Calculated properties

| Crystal | Symmetry | System | Functional | Remark | Result |
|---|---|---|---|---|---|
| Li4Ag4In | I4/mmm | (112) surface | r2SCAN | - | surface energy 0.78 J/m^2 |
| Mg$_2$CdTeSe$_2$ | Cmc2$_1$ | - | r2SCAN+rVV10 | - | atomic volume 28.9 Å³/atom |
| beta-Bi$_2$Ti$_4$O$_{11}$ | - | - | HSE06+D3 | - | net magnetic moment μ 0.00 μB/atom |
| MnGe2S4 | R-3m | - | r2SCAN+rVV10 | - | formation enthalpy -0.50 eV atom⁻¹ |
| KSbO$_2$ | C2/c | (010)-oriented surface | r2SCAN+rVV10 | - | χ (semilocal DFT) 1.95 eV; semilocal IP 4.11 eV |
| Ba3SrTi4O12 | R3m | no spin | r2SCANh | - | D$_{calc}$ 5.80 g/cm³ |
| Zr3AlC2 MAX phase | P63/mmc | - | r2SCAN+rVV10 | - | net magnetic moment μ 0.00 μB/atom |
| Ag$_2$MgSiSe$_2$S$_2$ | C2 | - | HSE06 | - | computed bandgap 2.20 eV |
| CuInGeSe$_4$ | I$\bar{4}$ | neutral selenium vacancy (V$_{Se}$), Se-rich conditions | r2SCAN | - | E$_{form}$ 1.85 eV |
| magnesium zinc sulfide Mg$_3$ZnS$_4$ | Pmn2$_1$ | - | the study of doping limits (r2SCAN+rVV10, against HSE06's band edges) | - | p-type pinning level E$_{pin}$ − E$_{VBM}$ 0.32 eV; n-type Fermi-level pinning position below the conduction band edge 0.29 eV |
| NdBiOS$_2$ | P4/nmm | - | HSE06 | 4f levels left out | computed bandgap 1.19 eV |
| magnesium rhodium germanide Mg$_2$RhGe | P6$_3$/mmc | - | r2SCAN | - | elongation of the equilibrium crystal shape 1; flatness of the Wulff polyhedron 1.32; Wulff area fraction of the main facet family 29.9 %; surface energy weighted by Wulff facet area fractions 1.15 J/m^2; formation energy ΔE$_f$ for a 5 nm crystallite -0.360 eV atom⁻¹; sphericity of the Wulff shape 0.94 |